First-principles data

With RPBE, we obtain for H at the coincidence interface of Ru(0001) with N-terminated WC-type TaN(0001) (one solute atom per 1.01 nm², matched at 16:13 surface cells, rotated by 13.9°, TaN strained by 2.2% and 2.2%) (remark: the same calculation in r2SCAN missed its lab check; an idealized interface, with no sites tried inside the TaN; the fracture surfaces are metastable) a Rice-Wang change in cleavage work per impurity atom (negative when embrittling), impurity left on the Ru side of the cleaved interface of -0.91 eV.